Task: estimate the r²SCAN+rVV10 result for an O atom (in C11H10Co2O5; bonded to C, and to 3 Mo of the surface) of the adsorbed product of the step CCTBA → CO* + C11H10Co2O5* (CCTBA dissociates at its Co-C bond) on bare Mo(110) (coverage 0.89 per nm²) (remark: the product may have lower forms).
Answer: internuclear distance of the oxygen-carbon bond 1.34 Å, shortest O–Mo bond length to the surface 2.28 Å, maximum O–Mo bond distance to the substrate 2.35 Å and height relative to the topmost heavy atom of the surface before adsorption 1.6 Å